RbCeCdTe3 in Cmcm | r2SCAN+rVV10 | occupied Cd 4d band centre relative to the VBM -9.00 eV | Te 5s orbital occupancy per atom 1.8 | occupied Te 5s band centre relative to the VBM -10.77 eV | Te 5p orbital occupancy per atom 4.8 | occupied Te 5p band centre relative to the VBM -2.16 eV
V2O4(SO4) in Pnma, orthorhombic | r2SCAN+rVV10 | mean atomic volume 13.2 Å³ per atom